Compound  Symmetry  System  Functional  Bulk modulus K [GPa]
TiMoRu2  P4/mmm  -  PBEsol  267
Cs2SnGeI6  P4/mmm, no. 123  -  PET-MAD-S 1.6 (machine-learned potential)  17
Ge4SSe3  Pmmm  -  PET-OMAD-S (machine-learned potential)  63
CuNbO3 (copper niobium oxide)  R-3, no. 148  -  MACE-MPA-0+D3(BJ) (machine-learned potential)  129
cubic Na3SbSe4  I-43m  -  PBEsol  22
BaCaTi2O6  Fm-3m  on the lattice of BaSrTi2O6  MACE-MPA-0+D3(BJ) (machine-learned potential)  172
CoCu4O5  P3m1  -  PET-OMat-S (machine-learned potential)  131
Ru2PtIrSi4 (ruthenium platinum iridium silicide)  Pm, no. 6  -  MACE-MPA-0 (machine-learned potential)  192
Ga3P2As  I-4m2, no. 119  -  MACE-MPA-0+D3(BJ) (machine-learned potential)  83
Sn3S2Se  P-3m1, no. 164  -  LDA  63
CaLaTi2O6 (calcium lanthanum titanium oxide)  Fm-3m, no. 225  -  MACE-MPA-0 (machine-learned potential)  198
In2SeS  R3m, no. 160  -  PBE+D3(BJ)  28